Simulation summary

At the GGA-PBEsol level, Hf2O8TiW in Cmm2, #35 (remark: without LO-TO splitting) shows a highest-frequency Γ mode without LO–TO splitting of 741 cm⁻¹.
According to GGA-PBEsol, Ta4WC5 in I4/mmm (remark: without LO-TO splitting) has a highest-frequency Γ mode without LO–TO splitting of 686 cm⁻¹.
At the MACE-MPA-0 (machine-learned potential) level, MgS4SeZn4 in Imm2, #44 (remark: without LO-TO splitting) shows a highest-frequency Γ mode without LO–TO splitting of 369 cm⁻¹.
According to GGA-PBEsol, AuCoS2 in P2/c, #13 (remark: without LO-TO splitting) has a highest-frequency Γ mode without LO–TO splitting of 410 cm⁻¹.
According to PET-MAD-S 1.6 (machine-learned potential), CsPo in P63/mmc, #194 (remark: without LO-TO splitting) has a highest-frequency Γ mode without LO–TO splitting of 66 cm⁻¹.
At the SevenNet-l3i5 (machine-learned potential) level, SmZn2Al2 in I4/mmm (remark: not the ground state; without LO-TO splitting) shows a highest-frequency Γ mode without LO–TO splitting of 263 cm⁻¹.
According to GGA-PBEsol, SrMgIrO6 in P312 (remark: without LO-TO splitting) has a highest-frequency Γ mode without LO–TO splitting of 754 cm⁻¹.
At the PET-MAD-S 1.6+D3(BJ) (machine-learned potential) level, Cd2SnBr6 in C2/m (remark: without LO-TO splitting) shows a highest-frequency Γ mode without LO–TO splitting of 161 cm⁻¹.
At the GGA-PBEsol level, AuBaMg in P-62m, #189 (remark: without LO-TO splitting) shows a highest-frequency Γ mode without LO–TO splitting of 217 cm⁻¹.
At the SevenNet-0 (machine-learned potential) level, FeNi3P2 in C2/c, #15 (remark: without LO-TO splitting) shows a highest-frequency Γ mode without LO–TO splitting of 441 cm⁻¹.
According to EAM (force field), CuMoTi in P4/nmm, #129 (remark: without LO-TO splitting) has a highest-frequency Γ mode without LO–TO splitting of 260 cm⁻¹.
At the GGA-PBEsol level, CaFe2PSi in I4mm, #107 (remark: without LO-TO splitting) shows a highest-frequency Γ mode without LO–TO splitting of 424 cm⁻¹.